Calculated properties

We ran r2SCAN+rVV10 on a Co dopant on an Al site (CoAl) in zinc blende aluminum antimonide and found that its d$_{min}$(Co–Sb), q = 0 is 2.54 Å, its cobalt displacement from the lattice site in the 0 charge state is 0.05 Å, its d$_{min}$(Co–Sb), q = -1 is 2.56 Å, its cobalt displacement from the lattice site in the -1 charge state is 0.06 Å, its d$_{min}$(Co–Sb), q = -2 is 2.51 Å and its cobalt displacement from the lattice site in the -2 charge state is 0.10 Å.